DFT results

At the hybrid DFT (HSE06) level, K3Au5Pb (Imma, no. 74) shows a calculated band gap of 0.00 eV.
At the DFT (r2SCAN) level, BaCaBe2(BO3)2F2 (P-3c1, no. 165) shows an E_form of -3.24 eV/atom.
According to r2SCAN+rVV10, RhPCl2 (P3m1, no. 156) has an incompressibility of 42 GPa.
At the DFT (r2SCAN) level, CaLu2 (Fd-3m, no. 227) shows an average net Bader charge per Ca atom of 1.30 e and an average net Bader charge per Lu atom of -0.63 e.
At the DFT (r2SCAN) level, Sr2Pt4InAl3 (P-4m2, no. 115) shows an absorption cross section per particle volume (C_abs/V) for a small sphere immersed in water, 400 to 700 nm of 30 μm²/μm³ and an absorption cross section per particle volume (C_abs/V) for a small sphere immersed in water, 700 to 1350 nm of 4.5 μm²/μm³.
At the DFT (r2SCAN) level, InCr2S4 (Fd-3m) shows an incompressibility of 83 GPa.
According to r2SCAN+rVV10, RbBiBe2Cl8 (R-3, no. 148) has an average Bader volume per Rb atom of 27.9 Å³, an average Bader volume per Bi atom of 20.3 Å³, an average Bader volume per Be atom of 1.8 Å³ and an average Bader volume per Cl atom of 30.4 Å³.
According to r2SCAN+rVV10, RbK2PuI6 (R3) has a volume per atom of 48.4 Å³/atom.